According to GGA-PBEsol, perovskite BaZrO3 with 2 substitutional Ta_Zr and 1 V_Ba in 8 formula units (lowest arrangement found, stress-free, space group R-3m, pseudocubic axes a ≤ b ≤ c, single domain at 0 K and fixed strain) (remark: the same calculation in r2SCAN+rVV10 missed its lab check) has a lowest eigenvalue of ε(0) of 62.0, a middle eigenvalue of ε_static of 62.0 and an ε_static (largest eigenvalue) of 79.2.